Simulation summary

Calculations on ordered InP₀.₄As₀.₂Sb₀.₄ (100) (Imm2) (4.4 Å thick film) with HISS yield an electron affinity of 3.5 eV.
With DFT-r2SCAN, we obtain for ordered Mg₀.₂₅Cd₀.₂₅Hg₀.₅Te (112̄0) (R3m) (11.5 Å thick film) an electron affinity of 4.1 eV.